rVV10 run on Hf4SSe9Ta (P1), neutral Se vacancy (site 9 of 9), supercell size: 30 atoms, reference: pure elements finished: formation enthalpy = 3.00 eV
GGA-PBEsol run on CuS2 (R-3m), neutral Cu vacancy, 24-atom simulation cell, Cu-rich chemical potentials finished: formation enthalpy = 0.71 eV
OFR2 run on Au2Cr (I4/mmm), neutral antisite Au on the Cr sublattice, 24-atom simulation cell, Au-rich chemical potentials (remark: doubtful: it includes the strain energy of another functional's geometry) finished: formation enthalpy = 0.16 eV
WC run on N5O2Zr5 (C2/m), neutral interstitial C atom, supercell size: 36 atoms, reference: pure elements (remark: doubtful: it includes the strain energy of another functional's geometry) finished: formation enthalpy = 2.56 eV
optB88-vdW run on ScZnCrO4 (Imma), neutral Sc vacancy, 28-atom cell, from the pure elements (remark: doubtful: it includes the strain energy of another functional's geometry) finished: formation enthalpy = 8.68 eV
BEEF-vdW run on GaNOZn (Pmc2_1), neutral antisite Ga on the Zn sublattice, supercell size: 32 atoms, reference: pure elements (remark: doubtful: it includes the strain energy of another functional's geometry) finished: formation enthalpy = 0.54 eV
GGA-PBEsol run on In4SnO8 (C2/m), neutral In vacancy (4-fold site), 26-atom cell, from the pure elements finished: formation enthalpy = 8.92 eV
r2SCAN+SOC run on Sr5InGa5 (P-6m2), neutral Sr interstitial, 33-atom cell, from the pure elements (remark: doubtful: it includes the strain energy of another functional's geometry) finished: formation enthalpy = 2.76 eV
GGA-PBEsol run on AlCu2Ti (P2/m), neutral antisite Al on the Cu sublattice (next to 4 Al, 6 Cu and 2 Ti), supercell size: 36 atoms, reference: pure elements finished: formation enthalpy = -0.55 eV
WC run on AlFeO4 (I4_1md), neutral O vacancy (next to 2 Al and 1 Fe), supercell size: 36 atoms, reference: pure elements (remark: not the ground state; doubtful: it includes the strain energy of another functional's geometry) finished: formation enthalpy = 1.76 eV
r2SCAN+D3(BJ) run on Br3CsMg (P6_3/mmc), neutral Mg vacancy, supercell size: 30 atoms, reference: pure elements (remark: doubtful: it includes the strain energy of another functional's geometry) finished: formation enthalpy = 7.18 eV
GGA-PBEsol run on BaNpO8P2 (C2/c), neutral Ba vacancy, supercell size: 48 atoms, reference: pure elements finished: formation enthalpy = 7.90 eV